Computed values

Within DFT-HSE06, Al on Hf's site next to interstitial H in HfO2 (space group Pca21) (charge +1, spin 1/2, about C1 symmetry, nucleus: O with 1 H at 0.98 Å, 1 Al at 1.94 Å and 2 Hf at 2.37 to 2.57 Å, 2.73 Å from the atom with the most spin) (remark: a lower, rearranged state exists; the electron may be partly the host's own) is found to have a ¹⁷O principal hyperfine coupling constant (smallest in magnitude) of -2.86 MHz, an intermediate-magnitude principal value of the ¹⁷O hyperfine tensor of -2.94 MHz, a principal component of A(¹⁷O) with the largest absolute value of -14.8 MHz and a core contribution to the ¹⁷O Fermi contact term of 3.02 MHz.
Within DFT-HSE06, Nb on Zr's site next to interstitial F in monoclinic ZrO2 (space group P21/c) (charge -1, spin 1/2, about C1 symmetry, nucleus: O with 3 Zr at 2.16 to 2.26 Å and 1 Nb at 2.19 Å, 2.19 Å from the atom with the most spin) is found to have a ¹⁷O principal hyperfine coupling constant (smallest in magnitude) of 4.00 MHz, an intermediate-magnitude principal value of the ¹⁷O hyperfine tensor of 4.67 MHz, a principal component of A(¹⁷O) with the largest absolute value of -6.65 MHz and a core contribution to the ¹⁷O Fermi contact term of 1.64 MHz.